Simulation summary

According to r2SCAN+rVV10//rev-vdW-DF2, MoF₅ on the (110) surface of molybdenum precovered with 10.7 hydrogen atoms per nm² (1.12 nm² cell) (remark: the same calculation in rev-vdW-DF2 missed its lab check on clean surfaces; an adsorbed state may be short-lived) has an adsorption energy (negative if bound) of -3.63 eV.

At the RPA@PBEsol//r2SCAN+rVV10 level, H₂S adsorbed on the clean m-HfO₂(1̄11) surface (coverage 0.76 per nm², intact) (remark: not checked against measurements; at best metastable, as a reacted form is lower in r2SCAN+rVV10) shows an adsorption energy (negative if bound) of -0.73 eV.

According to r2SCAN+rVV10, Mo(CO)6 adsorbed on bare MgO(100) (coverage 0.71 per nm², intact) (remark: not checked against measurements; a bond of the surface opens) has an adsorption energy (negative if bound) of -0.59 eV.

According to ωB97M-V//r2SCAN+rVV10, SiMe3(OMe) adsorbed on Si(100)-(2×1), with one Cl on each dimer atom (coverage 0.85 per nm², intact) (remark: not checked against measurements) has an adsorption energy (negative if bound) of -0.40 eV.

At the r2SCAN+rVV10 level, Co(EtCp)2 adsorbed on α-cristobalite SiO2(101) with 4.9 single silanols per nm² (coverage 0.61 per nm², intact) (remark: this method missed its lab check) shows an adsorption energy (negative if bound) of -0.89 eV.

According to r2SCAN+rVV10//rev-vdW-DF2, TiF₃ adspecies on the Si termination of C54 TiSi₂(111) (remark: the same calculation in rev-vdW-DF2 missed its lab check) has an adsorption energy (negative if bound) of -1.78 eV and a formation energy (against Ti(s), HF(g) and H2(g)) of -5.26 eV.

At the HSE06-D3//r2SCAN+rVV10 level, pyridine adsorbed on Ge(100)-(2×1), with one Cl on each dimer atom (coverage 0.78 per nm², intact) (remark: not checked against measurements; a bond of the surface opens) shows an adsorption energy (negative if bound) of -0.53 eV.

At the rev-vdW-DF2//r2SCAN+rVV10 level, GaCl₃ on an amorphous InGaZnO₄ film surface with [OH] = 6.9 nm⁻² (coverage 0.86 per nm², intact) (remark: not checked against measurements; one small patch, and a learned potential made the glass; counts from the monomer, though the vapour can be largely dimers; the surface is metastable, as it has a lower form; at best metastable, as a reacted form is lower in r2SCAN+rVV10) shows an adsorption energy (negative if bound) of -1.87 eV.